Calculated properties

formula  space group  system  functional  remark  result
monoclinic HfO2  P21/c  S on O's site next to Y on Hf's site, charge +3, at a 3-fold site of O, C1 symmetry, atom: the defect's S, with 3 O, 3 Hf and 1 Y as neighbours  PBEsol at r2SCAN's lattice  the structure may be metastable in r2SCAN; may depend on the cell's size and k-points  highest single-atom vibrational wavenumber with all other atoms frozen 480 cm-1
ZrC  Fm-3m, no. 225  osmium diffusion by exchange with a vacancy, substitutional on the C site, paired with V_C  optB86b-vdW on r2SCAN geometries  the same calculation in r2SCAN missed its lab check  extrinsic diffusion activation energy (fixed vacancy concentration) 1.62 eV
pristine rutile TiO2(110) after adsorption of 5.2 HBr/nm²  -  surface unit cell of 1.15 nm²  r2SCAN+rVV10  a rebuilt layer, which a real surface needn't reach; from a provisional projection; sensitive to the slab's thickness  mean ICOHP per Br–Ti bond, added Br with 1 Ti neighbours -2.91 eV; mean Br-Ti bond order (ICOBI) for added Br bonded to 1 Ti 0.64
Si–N bond cleavage in Si(CH3)3-NHSiH3 (a cluster model of SiCN) by H2F3⁻ in aqueous solution  -  3 extra explicit H2O, [etchant] = 1 M, direct route, no adduct  PBE0-D3(BJ)/SMD//B3LYP-D4  this method missed its lab check  complexation free energy at 25 °C (reactant complex minus separated reactants) 19.2 kJ mol⁻¹; Gibbs free energy of the transition state (Si–F formation, Si–N cleavage and H transfer) relative to the separated reactants at 25 °C 61.1 kJ mol⁻¹; Gibbs energy ΔG of the post-reactive complex relative to the reactants at infinite separation (25 °C) -2.0 kJ mol⁻¹
Al(C2H5)2(EtCp) adsorbed on Al/Ru-terminated RuAl(110)  -  -  optB88-vdW//rev-vdW-DF2  the same calculation in rev-vdW-DF2 missed its lab check on binding energies; an adsorbate's ring lies on the surface, and has nearly left its metal  adsorption free energy in the harmonic approximation at 200 °C and 10 Pa -1.46 eV; adsorption free energy in the harmonic approximation at 300 °C and 10 Pa -1.10 eV; adsorption free energy in the harmonic approximation at 400 °C and 10 Pa -0.74 eV
SiO2(101)-supported Sb_2 (α-cristobalite phase, 2.4 –OSiMe3 and 2.4 –OH per nm² of surface)  -  no reaction with the surface  rev-vdW-DF2  the same calculation in r2SCAN+rVV10 missed its lab check; may include a change of the surface itself; an atom lies within the surface  energy of the heaped or upright form relative to the flat-lying form -0.03 eV
amorphous In-Ga-O with In:Ga = 1:5  -  O atom (bonded to 3 Ga; 3.82 Å from the defect) at an O vacancy holding one H (charge +1; as H on metal; the missing O was bonded to 3 Ga; nearest metals Ga at 1.8 Å, Ga at 1.9 Å, Ga at 2.2 Å, Ga at 3.6 Å and Ga at 3.8 Å)  DFT (r2SCAN)  not checked against measurements; a learned potential made the glass; without the cell's charged background, about 0.2 eV higher per unit of positive charge; with the core hole its sign may differ  O 1s XPS binding energy shift (initial-state approximation) referenced to the mean of all O sites in the defect-free film 0.56 eV; change in the atom's initial-state O 1s binding energy on introducing the defect -0.03 eV
cleavage of CF3C(O)CC(CF3)O* into CF2C(O)CC(CF3)O* and F* on the Al/Cu-terminated (101) surface of θ-phase CuAl2  -  -  harmonic transition-state theory on rev-vdW-DF2  this method missed its lab check on barriers  log10(kf/s⁻¹) at 200 °C 10.5; log10(kf/s⁻¹) at 300 °C 10.9; log10(kf/s⁻¹) at 400 °C 11.2; lg(k_rev/s⁻¹) at 300 °C, site-normalised, unit coverages -2.4
H interstitial near where Si3N4 meets the (1-100) face of GaN  -  2.2 Å into GaN off interface 2, relaxed to 1 N bond(s) at charge +1 and to 3 Ga bond(s) at charge -1  DFT (r2SCAN)  one site in one model; shallow levels aren't counted; its rebonding leaves an atom further out short of a bond  q (E_VBM ≤ EF ≤ E_CBM, GaN) 1 e
low-density non-crystalline InGaZnO4 (mass density 5.24 g/cm³)  -  In atom (bonded to 4 O and 1 H; to 5 O without the defect; 1.90 Å from the defect) at an O vacancy with one H 2.3 Å away (charge +1; as H on metal; the missing O was bonded to 1 In, 1 Ga and 1 Zn; the metals nearest to the vacant site are In at 2.1 Å, Zn at 2.4 Å, Ga at 3.3 Å, In at 3.5 Å and Zn at 3.7 Å)  DFT (r2SCAN)  not checked against measurements; a learned potential made the glass; includes a lasting rearrangement of the glass; without the cell's charged background, about 0.2 eV higher per unit of positive charge; with the core hole its sign may differ  In 1s XPS binding energy shift (initial-state approximation) referenced to the mean of all In sites in the defect-free film 0.59 eV; change in the atom's initial-state In 1s binding energy on introducing the defect 0.39 eV
HfO2:Sc (Pca2₁, 6.25% cation-site substitution, 1.56% of O sites vacant for charge balance)  -  film orientation (111), biaxial strain 0%, one Hf30Sc2O63 SQS, switching path: uniform, via tetragonal  r2SCAN+rVV10  this method missed its lab check; real films switch at far lower fields  intrinsic coercive field from max. dE/dP along the path, forward switching 16.3 MV/cm; Ec,int from the path's maximum slope, backward direction 15.5 MV/cm
O vacancy near an interface of the Hf0.5Zr0.5O2/SiO2/Si(001) stack  -  0.6 Å into the amorphous SiO2 from interface 2, the first interface of SiO2 with Hf0.5Zr0.5O2, at a site bonded to 2 Si  hybrid DFT (HSE06)  one site in one model; one charge is only metastable; the carrier is trapped on other atoms nearby; not converged with the cell's size; this method missed its lab check; includes rebonding  offset ΔQ of the potential energy minima in the configuration coordinate diagram, +1/0 18.6 amu^½ Å